r²SCAN gives a Ga atom (bonded to 4 O; 2.78 Å from the defect) at interstitial H (charge -1; as H on metal; nearest metals Ga at 1.6 Å, In at 2.1 Å, Ga at 2.8 Å, Ga at 2.8 Å and Ga at 2.8 Å) in amorphous ternary oxide containing indium and gallium in a mole ratio of 1 to 2 (remark: such values missed their lab check; a learned potential made the glass; usually not the lowest form at this charge) a quadrupole coupling C_Q of ⁷¹Ga of -9.8 MHz and a field-gradient asymmetry η of 0.34.
HSE06 on r²SCAN geometries gives a Ga atom (bonded to 4 O; 3.95 Å from the defect) at an O vacancy (charge +2; the missing O was bonded to 2 In and 2 Ga; nearest metals Ga at 1.7 Å, Ga at 2.2 Å, In at 2.5 Å, In at 2.9 Å and Ga at 3.1 Å) in amorphous ternary oxide containing indium and gallium in a mole ratio of 1 to 5 (remark: such values missed their lab check; a learned potential made the glass; includes a lasting rearrangement of the glass) a quadrupole coupling C_Q of ⁷¹Ga of 25.8 MHz.
r²SCAN gives a Ga atom (neighbours O at 1.81, 1.83, 1.85 and 1.87 Å; nearest metal Ga at 2.95 Å; 2.35 Å from the defect) at interstitial H (charge +1; as a hydroxyl; nearest metals Ga at 2.3 Å, Ga at 2.4 Å, Ga at 2.7 Å, Ga at 2.8 Å and In at 2.9 Å) in amorphous ternary oxide containing indium and gallium in a mole ratio of 1 to 1 (remark: such values missed their lab check; a learned potential made the glass) a quadrupole coupling C_Q of ⁷¹Ga of -16.3 MHz and a field-gradient asymmetry η of 0.53.
LAK on r²SCAN geometries gives a Ga atom (bonded to 4 O; 2.28 Å from the defect) at an O vacancy holding one H (charge -1; as H on metal; the missing O was bonded to 2 In and 1 Ga; nearest metals In at 1.6 Å, Ga at 2.4 Å, In at 2.4 Å, Ga at 2.8 Å and Zn at 3.1 Å) in amorphous InGaZnO_x (In/Ga/Zn molar ratio 2/3/1) (remark: such values missed their lab check; a learned potential made the glass; metals trap two of the electrons, and in HSE06 such forms are almost never as stable as charge +1; the sign means little, as η is near 1) a quadrupole coupling C_Q of ⁷¹Ga of -11.1 MHz.
HSE06 on r²SCAN geometries predicts that a Ga atom (bonded to 4 O; to 5 O without the defect; 2.18 Å from the defect) at an O vacancy (charge +2; the missing O was bonded to 2 Ga and 1 Zn; nearest metals Zn at 1.7 Å, Ga at 2.2 Å, Ga at 2.6 Å, Ga at 3.1 Å and Zn at 3.1 Å) in amorphous Ga-Zn oxide (Ga:Zn = 2:1) (remark: such values missed their lab check; a learned potential made the glass; includes a lasting rearrangement of the glass) has a quadrupole coupling C_Q of ⁷¹Ga of 14.7 MHz.
LAK on r²SCAN geometries gives a Ga atom (bonded to 4 O; 3.85 Å from the defect) at interstitial H (charge +1; as a hydroxyl; nearest metals Zn at 2.5 Å, Ga at 2.5 Å, Ga at 2.5 Å, Ga at 2.6 Å and Zn at 2.8 Å) in amorphous ternary oxide containing gallium and zinc in a mole ratio of 1 to 1 (remark: such values missed their lab check; a learned potential made the glass; includes a lasting rearrangement of the glass) a quadrupole coupling C_Q of ⁷¹Ga of 11.7 MHz.
LAK on r²SCAN geometries predicts that a Ga atom (bonded to 6 O at 1.97 to 2.20 Å) in amorphous ternary oxide containing gallium and zinc in a mole ratio of 5 to 1 (pristine, quenched model 3) (remark: such values missed their lab check; a learned potential made the glass) has a quadrupole coupling C_Q of ⁷¹Ga of -8.1 MHz.
LAK on r²SCAN geometries predicts that a Ga atom (bonded to 4 O at 1.82 to 1.86 Å) in amorphous ternary oxide containing indium and gallium in a mole ratio of 3 to 1 (pristine, quenched model 8) (remark: such values missed their lab check; a learned potential made the glass; the sign means little, as η is near 1) has a quadrupole coupling C_Q of ⁷¹Ga of 9.8 MHz.
LAK on r²SCAN geometries gives a Ga atom (bonded to 5 O; to 4 O without the defect; 3.43 Å from the defect) at an O vacancy (charge +2; the missing O was bonded to 3 Ga; nearest metals Ga at 1.9 Å, Ga at 1.9 Å, Ga at 2.0 Å, Ga at 3.1 Å and Ga at 3.2 Å) in amorphous Ga2O3 (remark: such values missed their lab check; a learned potential made the glass) a quadrupole coupling C_Q of ⁷¹Ga of 14.8 MHz.
HSE06 on r²SCAN geometries predicts that a Ga atom (bonded to 4 O; 3.30 Å from the defect) at interstitial H (charge -1; as a hydroxyl; nearest metals Zn at 2.4 Å, Zn at 2.4 Å, Zn at 2.7 Å, Zn at 2.9 Å and Ga at 3.3 Å) in amorphous ternary oxide containing gallium and zinc in a mole ratio of 1 to 2 (remark: such values missed their lab check; a learned potential made the glass; metals trap two of the electrons, and in HSE06 such forms are almost never as stable as charge +1; includes a lasting rearrangement of the glass; the sign means little, as η is near 1) has a quadrupole coupling C_Q of ⁷¹Ga of -6.7 MHz.
r²SCAN predicts that a Ga atom (bonded to 4 O; 3.69 Å from the defect) at an O vacancy holding one H (charge -1; as H on metal; the missing O was bonded to 1 In, 1 Ga and 1 Zn; nearest metals Zn at 1.7 Å, In at 2.0 Å, Ga at 2.6 Å, Ga at 3.4 Å and Ga at 3.6 Å) in a-InGaZnO4 (cooling rate 3 K/ps) (remark: such values missed their lab check; a learned potential made the glass; metals trap two of the electrons, and in HSE06 such forms are almost never as stable as charge +1) has a quadrupole coupling C_Q of ⁷¹Ga of 14.4 MHz and a field-gradient asymmetry η of 0.71.
LAK on r²SCAN geometries predicts that a Ga atom (bonded to 4 O at 1.80 to 1.89 Å) in amorphous InGaZnO_x (In/Ga/Zn molar ratio 3/2/1) (pristine, quenched model 6) (remark: such values missed their lab check; a learned potential made the glass) has a quadrupole coupling C_Q of ⁷¹Ga of 20.7 MHz.